Computed values

We ran a learned potential, Reuss's bound at 300 K, on a structure that the potential relaxed and DFT didn't on Bi$_3$NiZr$_5$ (P6$_3$/mcm, no. 193) and found that its Reuss-averaged bulk modulus B$_R$ at room temperature (ML potential) is 111.7 GPa. When ClF$_2$K (R-3m, no. 166) is calculated with HSE06, the heat of formation is -1.70 eV atom⁻¹.